Computed values

HSE06 predicts that an interstitial zinc atom (Zn<sub>i</sub>) in β-Si<sub>3</sub>N<sub>4</sub> in #176 (neutral charge state) (remark: rough, as an atom is too loosely held to be harmonic) has a Zn self-force constant along the softest principal axis of 0.6 eV/Å², an intermediate principal on-site spring constant k<sub>mid</sub> of zinc of 7.4 eV/Å² and an on-site IFC of Zn (stiffest axis) of 7.4 eV/Å².